[r2SCAN meta-GGA] Ag5Pt3 (Cmmm), +2.25% shear deformation between [100] and [010]: average nearest-neighbor distance = 2.799 Å, d_min(Pt–first shell) = 2.764 Å, maximum first-shell bond length around platinum = 2.932 Å
[HSE06 hybrid DFT] RbBiCl6 (R-3m), on the lattice of CsBiCl6: average nearest-neighbor distance = 2.671 Å, mean distance between the rubidium site and the 12 closest atoms = 4.031 Å